First-principles data

crystal & space group & case & functional & remark & result \\
\hline
monoclinic Ca$_3$Au$_4$Ge$_2$ & C2/m, No. 12 & (110) facet, 8.2 Å thin film & DFT (r2SCAN) & - & work function φ 3.4 eV \\
tetragonal CaZn$_4$Si$_3$ & P4/mmm, No. 123 & neutral Si self-interstitial (Si$_{\mathrm{i}}$), 32-site supercell & DFT-LDA & - & DOS within ~0.4 eV of E$_F$ 0.234 states/eV per atom \\
tetragonal Co$_2$Pt$_3$Cu & P4/mmm, No. 123 & (101) facet, 5.2 Å thin film & PBEsol+SOC & - & DOS within ~0.2 eV of E$_F$ 1.201 states/eV per atom; largest atomic spin magnetic moment 2.012 Bohr magnetons; largest absolute orbital contribution to an atom's magnetic moment 0.154 Bohr magnetons \\
orthorhombic Nb$_3$GaC & Cmcm, No. 63 & - & DFT (r2SCAN) & doubtful: two programs disagree under PBEsol & k at 589 nm 3.123 \\
tetragonal CoPtO$_4$ & I4$_1$md, No. 109 & Cu-for-Co substitution (Cu$_{\mathrm{Co}}$), 1/4 substitution & HISS & doubtful: the cell isn't fully relaxed & DOS within ~0.4 eV of E$_F$ 0.010 states/eV per atom; total spin moment per cell 6 Bohr magnetons; largest atomic spin magnetic moment 1.187 Bohr magnetons \\
TiPt3Se8 & P-3m1 & - & DFT (r2SCAN) & - & DOS within ~0.4 eV of E$_F$ 0.225 states/eV per atom \\
orthorhombic Ba$_2$MgAs$_2$ & Cmc2$_1$, No. 36 & (100) facet, 4.5 Å thin film & DFT (PBEsol) & - & valence band maximum below the vacuum level 2.5 eV \\
Cu2ZnSnSe2Te2 & Fmm2 & Cd substituting for Cu, 1 in 8 & DFT (PBEsol) & - & DOS within ~0.4 eV of E$_F$ 0.208 states/eV per atom \\